Computed values

Formula; Symmetry; Functional; Remark; E_mix (ref. SiGe and TaGe, both F-43m) [meV/atom]
TaSiGe2; P-4m2; SCAN; doubtful: it includes the strain energy of another functional's geometry; 170.3